- Zr2Ir3Si5 (Ibam): r2SCAN meta-GGA density of states at the Fermi energy including spin-orbit interaction 0.24 per eV per atom, cohesive energy with SOC 6.25 eV/atom
- Mn3Pt4Cu (Pmmm): r2SCAN meta-GGA density of states at the Fermi energy including spin-orbit interaction 0.24 per eV per atom, cohesive energy with SOC 4.88 eV/atom
- Co2Pt2O7 (Fd-3m): r2SCAN+U density of states at the Fermi energy including spin-orbit interaction 0.37 per eV per atom
- KHg(SO4)2 (P-3): r2SCAN meta-GGA density of states at the Fermi energy including spin-orbit interaction 0.46 per eV per atom